{"compound": "bare amorphous Al2O3 substrate", "system": "surface Al atom (bonded to 3 O, and to O of the adsorbate; 0.1 Å below the adsorbate-free surface's top heavy atom) beside intact adsorbed acetylacetone (enol), surface concentration Γ = 0.90 nm⁻²", "method": "PBEsol ΔSCF on r²SCAN+rVV10 geometries", "remark": "one small patch, and a learned potential made the glass; at best metastable, as a reacted form is lower", "aluminum 2p3/2 core-electron binding energy shift (ΔCEBE) from the same level in the substrate [eV]": -0.37}
{"compound": "bare (10-10) face of AlN", "system": "surface Al atom (bonded to 3 N, and to C of the adsorbate; 0.1 Å above the adsorbate-free surface's top heavy atom) beside reacted AlEt3 (split into C4H10Al (on Al and N) and C2H5 (on Al)), surface concentration Γ = 1.08 nm⁻²", "method": "HSE06 ΔSCF on r²SCAN+rVV10 geometries", "remark": "its lab check passed, but had no case like this; other products may be lower", "aluminum 2p3/2 core-electron binding energy shift (ΔCEBE) from the same level in the substrate [eV]": -0.02}